{"compound": "low quartz (SiO2)", "system": "defect pair of aluminum substituting for silicon and the lithium interstitial, charge -1, spin 1/2, about C1 symmetry, nucleus: O with 2 Si at 1.66 to 1.73 Å and 1 Li at 1.83 Å, 1.73 Å from the atom with the most spin", "method": "DD-PBE0 on HSE06 geometries", "remark": "this charge is never the stable one", "a_iso(¹⁷O) [MHz]": -166, "axial component of the ¹⁷O hyperfine tensor, (A∥ − A_iso)/2 [MHz]": -30.4, "∫(ρ↑ − ρ↓) dV over the atom's Voronoi cell [electrons]": 0.179}
{"compound": "hydroxylated wurtzite ZnO(0001) surface with 5.6 OH per nm² in bridge sites", "system": "In atom (in C6H15InN; bonded to 2 C, and to 2 O of the surface) of the adsorbed product of the step O-H* + InMe2(dmp) → O-InMe(dmp)* + CH4 (dmp = 3-dimethylaminopropyl), surface concentration Γ = 0.92 nm⁻²", "method": "r2SCAN ΔSCF on r2SCAN+rVV10 geometries", "remark": "not checked against measurements; the slab has an unscreened polarization field; the product may have lower forms", "core-level In 3d5/2 binding-energy shift (relative to In bonded to 3 C and N in gaseous InMe2(dmp)) [eV]": -1.79, "initial-state part of the In 3d5/2 shift (relative to In bonded to 3 C and N in gaseous InMe2(dmp)) [eV]": -0.83, "final-state (screening) part of the In 3d5/2 shift (relative to In bonded to 3 C and N in gaseous InMe2(dmp)) [eV]": -0.96}
{"compound": "bare RuAl(110) surface", "system": "C atom (bonded to O and Co, and to 2 Ru and Al of the surface; one of 2 alike) of intact adsorbed dicobalt hexacarbonyl tert-butylacetylene, surface concentration Γ = 1.00 nm⁻²", "method": "RPBE ΔSCF on r2SCAN+rVV10 geometries", "remark": "not checked against measurements; partly dissociated, with a bond stretched by over 18%; at best metastable, as a reacted form is lower", "core-level C 1s binding-energy shift (relative to C bonded to O and Co in gaseous CCTBA, a mean over 6 such atoms, after adding the adsorbate-free surface's work function) [eV]": -2.97}
{"compound": "β-Ga2O3 (C2/m) with Ta on 2.5% of the Ga sites (9.5×10²⁰ cm⁻³)", "system": "periodic array of neutral dopants, site beside 6 O, at the undoped r2SCAN lattice, site symmetry m, no spin-orbit coupling", "method": "LAK on r2SCAN geometries", "remark": "the same calculation in HSE06 missed its lab check", "E_F − E_VBM [eV]": 4.328, "blue shift of the absorption edge [eV]": 1.085, "optical (conductivity) effective mass of electrons [m_e]": 0.436, "bare plasma energy [eV]": 1.73}
{"compound": "reaction Ta(NH3)(Cp)* → Ta(NH2)(Cp)* + H* on N-terminated ε-TaN(10-11)", "method": "rev-vdW-DF2", "remark": "this method missed its lab check; the barrier may be far too high, as the path may not begin at the reactant's lowest pose", "E_TS − E_IS, with the adsorbed reactant as initial state [eV]": 0.88}
{"compound": "HfN", "space_group": "Fm-3m, #225", "system": "calcium substituting for hafnium", "method": "RPBE on r2SCAN geometries", "remark": "not checked against measurements", "heat of solution of calcium (references: bulk Ca and bulk Hf) [eV]": 0.45}
{"compound": "wurtzite GaN", "space_group": "P6_3mc, #186", "system": "defect pair of manganese substituting for gallium and tin substituting for gallium, charge +1, spin 2, about C1 symmetry, nucleus: Ga with 4 N at 1.94 to 1.95 Å, 3.18 Å from the atom with the most spin", "method": "DD-PBE0 on HSE06 geometries", "∫(ρ↑ − ρ↓) dV over the atom's Voronoi cell [electrons]": 0.011}
{"compound": "Al2O3 on Al0.25Ga0.75N(0001)", "system": "Al atom (bonded to 5 O at 1.77 to 2.25 Å; 3.3 Å from the defect's centre; 1.9 Å into the amorphous Al2O3 from the interface at the Ga face (0001) of Al0.25Ga0.75N) at interstitial H (charge +1; 0.7 Å into the amorphous Al2O3 from the interface at the Ga face (0001) of Al0.25Ga0.75N) in a stack", "method": "PBEsol ΔSCF on HSE06 geometries", "remark": "atoms' shifts narrowly missed their lab check; one small model of the interface; the glass has partly ordered; a bond of the stack has broken; the frozen core made Al's shifts 12% off in test molecules; includes this model's interface dipole", "Al 2p core-level shift (CLS) from the mean binding energy inside the Al0.25Ga0.75N in the absence of the defect [eV]": 1.23, "initial-state (IS) core-level shift ΔE_IS of Al 2p, with the mean binding energy inside the defect-free Al0.25Ga0.75N taken as zero [eV]": 0.58, "ΔE_B(Al 2p), final-state component, referred to the average line inside the Al0.25Ga0.75N in the defect-free structure [eV]": 0.65}
{"compound": "a single Al adatom on Mg(0001)", "method": "r2SCAN+rVV10", "remark": "this method missed its lab check on barriers", "adatom migration barrier for hopping in the most favourable direction [eV]": 0.020}
{"compound": "beta-Ga2O3", "space_group": "C2/m, #12", "system": "defect pair of lithium substituting for gallium and nitrogen substituting for oxygen, charge 0, spin 1/2, on the O site with 3 Ga at a mean 1.91 Å and the Ga site with 6 O at a mean 2.00 Å, about C1 symmetry, nucleus: Li with 5 O at 1.94 to 2.22 Å, part of the defect, 2.98 Å from the atom with the most spin", "method": "PBEsol on HSE06 geometries", "a_iso(⁷Li) [MHz]": -0.10, "axial component b of the ⁷Li hyperfine tensor (A∥ = A_iso + 2b) [MHz]": 1.03, "C_Q(⁷Li) [MHz]": -0.15, "∫(ρ↑ − ρ↓) dV over the atom's Voronoi cell [electrons]": 0.005}
{"compound": "reaction H2* → 2 H* on I-precovered (6.5 nm⁻²), Al-terminated Al3Ta(110)", "system": "A = 1.4 nm²", "method": "r2SCAN+rVV10//rev-vdW-DF2", "remark": "not checked against measurements; the surface itself rearranges; the layer rearranges into a lower form than its reference; the layer has a lower arrangement that the search missed", "ΔE_r (each adsorbed species calculated separately) [eV]": -0.44}
{"compound": "bare Ge(100), with buckled dimers (p(2×2))", "system": "S atom (bonded to H and C, and to Ge of the surface) of intact adsorbed BuSH, coverage 0.78 per nm²", "method": "r2SCAN ΔSCF on r2SCAN+rVV10 geometries", "remark": "not checked against measurements; less sure, as electrons probably drifted into a level that the hole pulls down", "core-level S 2p3/2 binding-energy shift (relative to S bonded to H and C in gaseous BuSH) [eV]": -0.06, "final-state (screening) part of the S 2p3/2 shift (relative to S bonded to H and C in gaseous BuSH) [eV]": -2.61}